| Formula | Symmetry | System | Method | Remark | Result |
|---|---|---|---|---|---|
| orthorhombic ZrVW | Imma | - | PBE | - | longest distance from V to its first shell of neighbours 2.662 Å |
| monoclinic V3Mn3Sn2 | Pm | +2% uniaxial strain along [010] | PBEsol | doubtful | longest distance from V to its first shell of neighbours 3.033 Å; mean transverse strain -0.540 % |
| monoclinic Al3V3N8 | Pm | +1.5% biaxial strain in the (100) plane | PBEsol | - | longest distance from V to its first shell of neighbours 2.197 Å; strain normal to the (100) plane -1.313 % |
| monoclinic VSnS4 | P2/m | +1.6% uniaxial strain along [001] | PBE+D3(BJ) | - | longest distance from V to its first shell of neighbours 2.391 Å; mean transverse strain -0.491 % |
| TaVMoO8 | Cm | +2% uniaxial strain along [001] | r2SCAN | - | longest distance from V to its first shell of neighbours 1.721 Å; mean transverse strain -0.372 % |
| W3VS8 | Pmm2 | +0.8% uniaxial strain along [100] | PBE+D3(BJ) | - | longest distance from V to its first shell of neighbours 2.361 Å; mean transverse strain -0.134 % |
| orthorhombic HfTiV2O8 | Cmm2 | +2% biaxial strain in the (010) plane | r2SCAN | - | longest distance from V to its first shell of neighbours 1.974 Å; strain normal to the (010) plane -0.228 % |
| Ti3VSi2Ge2 | Pmmm | -1.6% biaxial strain in the (001) plane | r2SCAN | - | longest distance from V to its first shell of neighbours 2.879 Å |
| monoclinic Hf2VS6 | C2/m | +3.6% biaxial strain in the (010) plane | PBE+D3(BJ) | - | longest distance from V to its first shell of neighbours 2.431 Å; strain normal to the (010) plane -0.742 % |
| Ti3VO8 | Cm | -1% biaxial strain in the (001) plane | PBEsol | - | longest distance from V to its first shell of neighbours 2.100 Å; strain normal to the (001) plane 0.853 % |
| orthorhombic VTi3Si4 | Pmmm | -0.5% biaxial strain in the (001) plane | PBEsol | - | longest distance from V to its first shell of neighbours 2.791 Å; strain normal to the (001) plane 0.458 % |
| orthorhombic Zr2TiVSi4 | Pmm2 | at 3 GPa | r2SCAN | - | longest distance from V to its first shell of neighbours 2.533 Å; change in volume -2.166 % |
| HfVO4 | Pc | -1% biaxial strain in the (001) plane | PBEsol | - | longest distance from V to its first shell of neighbours 2.229 Å; strain normal to the (001) plane 0.865 % |
| triclinic VAsO5 | P-1 | +1% biaxial strain in the (001) plane | PBE+D3(BJ) | - | longest distance from V to its first shell of neighbours 1.562 Å; strain normal to the (001) plane -0.173 % |
| WTi2VO8 | C222 | +1.2% uniaxial strain along [010] | PBEsol | - | longest distance from V to its first shell of neighbours 2.002 Å; mean transverse strain -0.249 % |
| triclinic AgBiV4O12 | P-1 | +1.5% uniaxial strain along [010] | PBE | - | longest distance from V to its first shell of neighbours 2.015 Å; mean transverse strain -0.545 % |